Computed values

compound; space group; system; theory; remark; result
amorphous InGaZnO4 of low density (5.24 g/cm³); -; "O atom (bonded to 3 In; to 4 In without the defect; 3.00 Å from the defect) at an O vacancy with one H 3.9 Å away (charge -1; as H on metal; the missing O was bonded to 2 In and 1 Ga; the metals nearest to the vacant site are In at 1.6 Å, In at 2.0 Å, In at 2.9 Å, In at 3.5 Å and Ga at 3.5 Å)"; r2SCAN; "such values missed their lab check; a learned potential made the glass; metals trap two of the electrons, and in HSE06 such forms are almost never as stable as charge +1"; "¹⁷O quadrupolar coupling constant C_Q 5.57 MHz; quadrupolar asymmetry 0.23"
Dy2O3; Ia-3; Nb on Dy's site, on the 8a site with 6 O neighbours at a mean 2.28 Å, with the pure elements as reservoirs; r²SCAN with HSE06 band edges; "the guest's 4f shell is frozen; not checked against measurements"; "defect formation enthalpy with the Fermi energy at midgap 1.57 eV; energetically most favorable charge state, Fermi level halfway between VBM and CBM 2 e"
Sn diffusion along the coincidence interface of Cu(111) with C-terminated 3C-SiC(-1-1-1); -; surface cell ratio 13:9, misorientation 13.9°, ε1 = -1.4% and ε2 = -1.4% in SiC; RPBE; "the same calculation in r2SCAN missed its lab check; an idealized interface"; ΔE_seg (reference: most stable solute site in bulk Cu, negative = segregation favored) -0.31 eV
V_Ge near the interface of a pseudomorphic Ge film on Si(001); -; 8.0 Å into the Ge from interface 1, at a site bonded to 4 Ge; HSE06; "one site in one model; this method missed its lab check"; "vertical trap level ET − EV(Ge) for charge 0 → -1 0.18 eV; energy gained by relaxing the defect in charge state -1 from the geometry of charge state 0 0.11 eV; vertical trap level ET − EV(Ge) for charge -1 → 0 -0.02 eV; energy gained by relaxing the defect in charge state 0 from the geometry of charge state -1 0.10 eV; mass-weighted displacement ΔQ between charge states 0 and -1 3.0 amu^½ Å"